First-principles data

When Au in an interstitial position in AlSb (F-43m) is calculated with hybrid DFT (HSE06), the shortest Au–Al bond length, q = +1 is 2.60 Å and the shortest Au–Al bond length, q = -1 is 2.59 Å.